Calculated properties

HSE gives CdO in Fm-3m a computed smallest direct gap of 2.161 eV. Experimentally, it has a smallest direct gap of 2.35 eV (rocksalt, direct optical gap).
MS1 gives Ca2Cu2ZnO2S2 in I4/mmm (+1.5% biaxial strain in the (100) plane) a computed smallest direct gap of 1.385 eV.
DFT-LDA predicts that C3H9ClPb in P21/m (at 4 GPa) has a computed smallest direct gap of 4.261 eV.
HSE06+D3 gives VS2H in R3m (+1% uniaxial strain along [1-100]) a computed smallest direct gap of 2.989 eV, a hole mass (harmonic mean over directions) of 1.321 m_e, an energy relative to the unstrained cell of 0.824 meV/atom and a uniaxial stress, positive in tension of 2.071 GPa.
DFT-LDA predicts that CTe2 in P42/mnm has a computed smallest direct gap of 1.366 eV.
DD-r2SCANH predicts that C10H4N2S2 in P21/c (+1% biaxial strain in the (010) plane) has a computed smallest direct gap of 3.773 eV.
HSE gives NaGaCl3Br in Cm (-3.6% uniaxial strain along [010], other dimensions held) a computed smallest direct gap of 5.332 eV.
HSE06+D3(BJ) predicts that C6H7N3O3 in P21/c (+1.6% biaxial strain in the (001) plane, other dimensions held) has a computed smallest direct gap of 4.202 eV.
DD-RSH-CAM predicts that CaH4O2Br2 in C2/m has a computed smallest direct gap of 8.359 eV.
vdW-DF-cx gives Sr2HfSnO6 in C2/m (at 10 GPa) a computed smallest direct gap of 4.596 eV.
M06-HF gives Mg2PbHg4Te7 in R3m a computed smallest direct gap of 5.481 eV.
HSE gives Cu6V2S4TeSe3 in Cm (+0.5% biaxial strain in the (001) plane) a computed smallest direct gap of 1.813 eV.
r2SCAN0 gives SnB2TiO6 in R-3 a computed smallest direct gap of 4.178 eV.
DFT-LDA gives scheelite-type YVO4 (+2.4% biaxial strain in the (100) plane) a computed smallest direct gap of 2.757 eV. As measured, unstrained YVO4 (I41/amd) has a band gap of 3.8 eV.
HSE gives CsRbLi2SSe in Amm2 a computed smallest direct gap of 2.784 eV.
DD-PBE0 predicts that Ta3NbO10 in Cm (at 8 GPa) (remark: doubtful: the cell's symmetry or starting geometry may have kept it from a lower structure) has a computed smallest direct gap of 4.234 eV.
HSE12 gives As3N5 in C2/c (at 10 GPa) (remark: doubtful: the cell's symmetry or starting geometry may have kept it from a lower structure) a computed smallest direct gap of 3.302 eV.
HSE gives Cu3NbS4 in I-42m (on the lattice of Cu3NbSe4) a computed smallest direct gap of 1.591 eV.
HSE predicts that AcOH in R-3m has a computed smallest direct gap of 4.863 eV.
HSE gives Sc4SnSb2Se in I-42m a computed smallest direct gap of 1.124 eV.
Hartree-Fock gives Cd2Hg2Se3S in Pm a computed smallest direct gap of 6.678 eV.
HSEsol predicts that LiTePSe in R3m has a computed smallest direct gap of 0.362 eV.
GGA-PBEsol predicts that CdMg7S6Se2 in P3m1 (+2% biaxial strain in the (0001) plane) has a computed smallest direct gap of 2.272 eV.
HSE gives Pb2SnTiO6 in Fm-3m a computed smallest direct gap of 3.756 eV.